Calculated properties

TASK gives a C dangling bond (backed by three Si, a C adatom over a second-layer C) with P in place of the C near the interface of SiO2 on the polar faces of 4H-SiC (0.4 Å into the amorphous SiO2 from interface 1, the Si face, (0001), of 4H-SiC against SiO2) (remark: one site in one model; the same calculation in HSE06 missed its lab check) a (+2/+1) charge transition level above the VBM of 4H-SiC of 0.29 eV and a (+1/0) charge transition level above the VBM of 4H-SiC of 0.60 eV.